Compound  System  Method  Remark  log10 of the reaction rate per free site (s⁻¹) from the gas at 1 Torr and 25 °C  log10 of the reaction rate per free site (s⁻¹) from the gas at 1 Torr and 250 °C  log10 of the reaction rate per free site (s⁻¹) from the gas at 1 Torr and 600 °C  log10 of the unimolecular rate constant in s⁻¹ at 25 °C, adsorbed state to transition state  log10 of the unimolecular rate constant in s⁻¹ at 250 °C, adsorbed state to transition state  log10 of the unimolecular rate constant in s⁻¹ at 600 °C, adsorbed state to transition state
hydroxylated low-quartz SiO2(0001) with 9.7 geminal Si-OH per nm²  etch step (*O)SiF3 + H2O(g) → *OH + SiF3(OH)(g) (H2O breaking the last Si-O back bond; once the site has reacted with 1 HF), 1.44 nm² slab cell  transition-state theory on r²SCAN+rVV10  this method missed its lab check on barriers  -11.5  -6.2  -3.2  -7.2  1.5  6.1